[r²SCAN] Rh2MoGa (space group P4/mmm): interband ε2 (3 eV) = 23, interband ε2 (5 eV) = 9.3
[r²SCAN] D022 VNi3: interband ε2 (3 eV) = 19, interband ε2 (5 eV) = 6.1
[r²SCAN] Hf4CN (space group Imma): interband ε2 (3 eV) = 9.0, interband ε2 (5 eV) = 6.4
[r²SCAN] Ni2PdZn3 (space group P4/mmm): interband ε2 (0.5 eV) = 30, interband ε2 (0.75 eV) = 24, interband ε2 (1 eV) = 19, interband ε2 (1.25 eV) = 20, interband ε2 (1.5 eV) = 18, interband ε2 (2 eV) = 13
[r²SCAN] CaTi2Pt2 (space group I4/mmm): interband ε2 (0.5 eV) = 54, interband ε2 (0.75 eV) = 45, interband ε2 (1 eV) = 24, interband ε2 (1.25 eV) = 22, interband ε2 (1.5 eV) = 14, interband ε2 (2 eV) = 15
[r²SCAN] Zr2Zn2Al (space group P4/mbm): interband ε2 (0.5 eV) = 41, interband ε2 (0.75 eV) = 23, interband ε2 (1 eV) = 30, interband ε2 (1.25 eV) = 31, interband ε2 (1.5 eV) = 32, interband ε2 (2 eV) = 23
[r²SCAN] Y2Cu (space group Pnma): interband ε2 (0.5 eV) = 49, interband ε2 (0.75 eV) = 30, interband ε2 (1 eV) = 31, interband ε2 (1.25 eV) = 25, interband ε2 (1.5 eV) = 23, interband ε2 (2 eV) = 16
[r²SCAN] TiPd5Cu2 (space group Pbam): interband ε2 (3 eV) = 15, interband ε2 (5 eV) = 6.1
[r²SCAN] Fe2PtAl (space group F-43m): interband ε2 (3 eV) = 13, interband ε2 (5 eV) = 7.3
[r²SCAN] antiperovskite Mn3IrN (space group Pm-3m): interband ε2 (3 eV) = 17, interband ε2 (5 eV) = 7.8
[r²SCAN] LaYNi2P2 (space group P-3m1): interband ε2 (3 eV) = 9.3, interband ε2 (5 eV) = 7.2
[r²SCAN] Fe5Co3 (space group Im-3m): interband ε2 (3 eV) = 18, interband ε2 (5 eV) = 5.4
[r²SCAN] Ba4PdAg3 (space group Pmm2): interband ε2 (3 eV) = 7.1, interband ε2 (5 eV) = 2.8
[r²SCAN] HoMn2 (space group Fd-3m): interband ε2 (0.5 eV) = 41, interband ε2 (0.75 eV) = 39, interband ε2 (1 eV) = 35, interband ε2 (1.25 eV) = 33, interband ε2 (1.5 eV) = 31, interband ε2 (2 eV) = 15
[r2SCAN+rVV10] La6GeAs2S3 (space group C2/m): interband ε2 (3 eV) = 7.1, interband ε2 (5 eV) = 7.0
[r²SCAN] Ba3Ag2Sn7 (space group Cmmm): interband ε2 (0.5 eV) = 88, interband ε2 (0.75 eV) = 61, interband ε2 (1 eV) = 40, interband ε2 (1.25 eV) = 28, interband ε2 (1.5 eV) = 21, interband ε2 (2 eV) = 15
[r²SCAN] Sr3Ag2Sn4 (space group C2/m): interband ε2 (3 eV) = 11, interband ε2 (5 eV) = 5.4
[r²SCAN] PtRh5Se8 (space group F-43m): interband ε2 (3 eV) = 12, interband ε2 (5 eV) = 4.6
[r²SCAN] LaRhAl4 (space group Pmma): interband ε2 (3 eV) = 16, interband ε2 (5 eV) = 9.6
[r²SCAN] ThAg2 (space group P6/mmm): interband ε2 (0.5 eV) = 59, interband ε2 (0.75 eV) = 51, interband ε2 (1 eV) = 50, interband ε2 (1.25 eV) = 47, interband ε2 (1.5 eV) = 41, interband ε2 (2 eV) = 16
[r²SCAN] Y4ScAl5 (space group P4/mmm): interband ε2 (0.5 eV) = 14, interband ε2 (0.75 eV) = 16, interband ε2 (1 eV) = 20, interband ε2 (1.25 eV) = 28, interband ε2 (1.5 eV) = 36, interband ε2 (2 eV) = 31
[r²SCAN] Mn2As (space group P4/nmm): interband ε2 (0.5 eV) = 13, interband ε2 (0.75 eV) = 15, interband ε2 (1 eV) = 16, interband ε2 (1.25 eV) = 22, interband ε2 (1.5 eV) = 18, interband ε2 (2 eV) = 16
[r²SCAN] Sr3Nb2O7 (space group I4/mmm): interband ε2 (3 eV) = 0.35, interband ε2 (5 eV) = 1.8
[r²SCAN] V2MnGa (space group Immm): interband ε2 (0.5 eV) = 33, interband ε2 (0.75 eV) = 19, interband ε2 (1 eV) = 17, interband ε2 (1.25 eV) = 15, interband ε2 (1.5 eV) = 23, interband ε2 (2 eV) = 26